{"formula": "β-Ga2O3 (C2/m) with As on 1.67% of the Ga sites (6.3×10²⁰ cm⁻³)", "case": "periodic array of neutral dopants, site beside 6 O, at the undoped r2SCAN lattice, site symmetry m, no spin-orbit coupling", "xc": "r²SCAN", "remark": "not checked against measurements; another form is close in energy, and other methods may prefer it", "computed band centre of the As s gap band above the VBM [eV]": 1.55, "computed As s in-gap band minimum above the valence-band edge [eV]": 1.49, "computed top of the As s level in the gap above the valence band edge [eV]": 1.57, "As s defect-level occupancy in the gap [%]": 100, "As-projected weight of the As s-derived gap state [%]": 28}